Computed values

formula  case  functional  remark  result
silanol-terminated SiO<sub>2</sub> (α-cristobalite, (101) face) with 4.9 single ≡Si–OH sites per nm²  Si atom (in H3OSi; bonded to 2 H and O, and to O of the surface) of the adsorbed product of the step O-SiH2I* + H2O → O-SiH2(OH)* + HI (earlier: SiH2I2 binds at O-H and loses I as HI), coverage 0.61 per nm²  r²SCAN ΔSCF on r²SCAN+rVV10 geometries  not checked against measurements; the product may have lower forms  Si 2p3/2 core-level shift relative to Si bonded to 2 H and 2 I in gas-phase SiH<sub>2</sub>I<sub>2</sub> -0.19 eV; initial-state effect on the Si 2p3/2 XPS shift from Si bound to 2 H and 2 I in the free SiH<sub>2</sub>I<sub>2</sub> molecule -0.63 eV; core-hole screening contribution to the Si 2p3/2 BE shift (referenced to Si with 2 H and 2 I bonded neighbors in SiH<sub>2</sub>I<sub>2</sub> vapor) 0.44 eV
pristine RuAl(110)  Si atom (in SiH; bonded to H, and to 2 Ru of the surface) of reacted SiH3Cl (split into SiH (on Ru), 2 × H (on Ru) and Cl (on Al and Ru)), coverage 1.00 per nm²  r²SCAN ΔSCF on r²SCAN+rVV10 geometries  not checked against measurements; other products may be lower  Si 2p3/2 binding energy shift relative to Si bonded to 3 H and Cl in gas-phase SiH<sub>3</sub>Cl, with the work function of the adsorbate-free surface added -4.14 eV; initial-state part of the Si 2p3/2 shift (relative to Si bonded to 3 H and Cl in gaseous SiH3Cl, after adding the adsorbate-free surface's work function) -0.24 eV; final-state (screening) part of the Si 2p3/2 shift (relative to Si bonded to 3 H and Cl in gaseous SiH3Cl, after adding the adsorbate-free surface's work function) -3.90 eV
clean Ru(0001)  Si atom (in C2H6ClSi; bonded to 2 C and Cl, and to 2 Ru of the surface) of reacted SiMe2Cl2 (split into C2H6ClSi (on Ru) and Cl (on Ru)), coverage 0.99 per nm²  RPBE ΔSCF on r²SCAN+rVV10 geometries  not checked against measurements; other products may be lower  core-level Si 2p3/2 binding-energy shift (relative to Si bonded to 2 C and 2 Cl in gaseous SiMe2Cl2, after adding the adsorbate-free surface's work function) -2.87 eV
α-Al<sub>2</sub>O<sub>3</sub> (0001) (hydroxylated, bridging OH: 15.3 nm⁻²)  Si atom (in H2ISi; bonded to 2 H and I, and to O of the surface) of the adsorbed product of the step O-H* + SiH2I2 → O-SiH2I* + HI, coverage 0.73 per nm²  HSE06 ΔSCF on r²SCAN+rVV10 geometries  not checked against measurements; the product may have lower forms  Si 2p3/2 core-level shift relative to Si bonded to 2 H and 2 I in gas-phase SiH<sub>2</sub>I<sub>2</sub> -2.14 eV
amorphous HfO<sub>2</sub> surface with OH at an areal density of 6.7 nm⁻²  Si atom (bonded to 3 H and N) of intact adsorbed SiH3(NiPr2), coverage 0.84 per nm²  HSE06 ΔSCF on r²SCAN+rVV10 geometries  not checked against measurements; one small patch, and a learned potential made the glass  Si 2p3/2 core-level shift with respect to gaseous SiH<sub>3</sub>(NiPr<sub>2</sub>) (its Si bound to 3 H and N) -0.72 eV
bare a-InGaZnO<sub>4</sub>  Si atom (bonded to 3 C and Cl) of intact adsorbed SiMe3Cl, coverage 0.86 per nm²  HSE06 ΔSCF on r²SCAN+rVV10 geometries  not checked against measurements; one small patch, and a learned potential made the glass; at best metastable, as a reacted form is lower  Si 2p3/2 core-electron binding energy shift (ΔCEBE) from the Si site with 3 C and one Cl as bonded neighbours in an isolated SiMe3Cl molecule 0.62 eV